Calculated properties

With HSE, we obtain for ordered Ga0.5Al0.5BSb2 (Amm2, orthorhombic) a calculated electronic band gap of 0.56 eV.
Experiment gives InSe (γ (InSe-I)) a band gap of 1.27 eV (298 K). With HSE06+D3(BJ), we obtain for monoclinic InSe a calculated electronic band gap of 1.67 eV.
With HISS, we obtain for VIr (I4_1/amd, tetragonal) a calculated electronic band gap of 0.00 eV.
Calculations on YHfNb2Ge2 (P4mm, tetragonal) with HSEsol yield a calculated electronic band gap of 0.00 eV.
With GGA-PBEsol, we obtain for Nb2PtAl3 (P6_3/mmc, hexagonal) (lattice fixed to that of Nb2NiAl3) a calculated electronic band gap of 0.00 eV.
With HSE, we obtain for TiHfNbIr (F-43m, cubic) a calculated electronic band gap of 0.00 eV.
As measured, AlN (hexagonal, P63mc) has a band gap of 6.0 eV. With vdW-DF3-opt1, we obtain for rock salt AlN a calculated electronic band gap of 4.42 eV.
Calculations on BeCd3Te4 (Amm2, orthorhombic) with r²SCAN yield a calculated electronic band gap of 1.47 eV.
Calculations on Ag2ZnPbS4 (I-4, tetragonal) (biaxially strained by -0.5% in the (001) plane) with r²SCAN (remark: doubtful: the gap is so narrow that the bands may be crossed or inverted) yield a calculated electronic band gap of 0.03 eV.
Experimentally, unstrained VN (NaCl type, Fm-3m) has a band gap of 0 eV (a metal, no gap). Calculations on VN (P-62m, hexagonal) (lattice fixed to that of TiN) with r²SCAN yield a calculated electronic band gap of 0.00 eV.
With HSEsol, we obtain for Ta3W4Ru (Pmm2, orthorhombic) a calculated electronic band gap of 0.00 eV.
Calculations on CuAl3P2Se2 (P-4m2, tetragonal) (biaxially strained by +1% in the (001) plane) with M06-SX yield a calculated electronic band gap of 2.11 eV.
Calculations on Al4BNPAs3 (Cm, monoclinic) with LC-ωPBE yield a calculated electronic band gap of 4.97 eV.
Calculations on MgZn2S3 (P3m1) (+0.5% biaxial strain in the (0001) plane) with GLLB-SC yield a calculated electronic band gap of 3.99 eV.
With OFR2, we obtain for Ag2RaSiS4 (I-42m, tetragonal) a calculated electronic band gap of 1.09 eV.
Calculations on Sn4CGe3 (P-4m2) with GGA-PBEsol yield a calculated electronic band gap of 0.00 eV.
Calculations on Nb5Cr (P4/mmm, tetragonal) with r2SCAN+rVV10 yield a calculated electronic band gap of 0.00 eV.
Calculations on PdCuAsO (P4/nmm, tetragonal) with GGA-PBEsol yield a calculated electronic band gap of 0.00 eV.
Calculations on HfTaNbC3 (P3m1) (+2.4% biaxial strain in the (11-20) plane, other dimensions held) with HSE yield a calculated electronic band gap of 0.00 eV.
With MS-PBEl, we obtain for ordered Mo0.5W0.5SeTe (P3m1, trigonal) a calculated electronic band gap of 0.69 eV.
Calculations on NaBaSeF (P4/nmm, tetragonal) (lattice fixed to that of NaBaTeF) with DD-PBE0 yield a calculated electronic band gap of 3.95 eV.
Calculations on Ta2WSiC4 (P3m1) (+1.6% biaxial strain in the (0001) plane, other dimensions held) with HSE yield a calculated electronic band gap of 0.00 eV.
Calculations on SrMg3SnN4 (Cm, monoclinic) (biaxially strained by +0.75% in the (001) plane) with r2SCAN+rVV10 yield a calculated electronic band gap of 1.40 eV.
Calculations on InAlBAs3 (Pmn2_1, orthorhombic) with HSE yield a calculated electronic band gap of 1.07 eV.